First-principles data

alpha-Al2O3 (space group R-3c), C on O's site next to Y on Al's site, charge -1, spin 1/2, about C1 symmetry, nucleus: O with 4 Al at 1.85 to 1.96 Å, 2.65 Å from the atom with the most spin by PBEsol on HSE06 geometries => isotropic ¹⁷O hyperfine coupling a -22.2 MHz, axial ¹⁷O hyperfine coupling b (A∥ = a + 2b) -4.64 MHz, quadrupole coupling eQVzz/h of ¹⁷O 1.96 MHz, net spin on the atom (in its Voronoi cell) 0.033 electrons
m-hafnium oxide, Ti_{Hf}-Zr_{Hf} complex, charge +1, spin 1/2, about C1 symmetry, nucleus: O with 3 Hf at 2.03 to 2.19 Å, 2.76 Å from the atom with the most spin by DD-PBE0 on HSE06 geometries => isotropic ¹⁷O hyperfine coupling a -7.09 MHz, axial ¹⁷O hyperfine coupling b (A∥ = a + 2b) -7.46 MHz, net spin on the atom (in its Voronoi cell) 0.042 electrons